Calculated properties

crystal; space group; functional; λ with SOC
Na4Sn; I4/m; linear response in PBEsol, with spin-orbit coupling; 0.17
TiTa2Nb2; R-3m; linear response in PBEsol, with spin-orbit coupling; 1.19
SnRhLa; P-62m, no. 189; linear response in PBEsol, with spin-orbit coupling; 0.71
AcMg; Pm-3m; linear response in PBEsol, with spin-orbit coupling; 0.54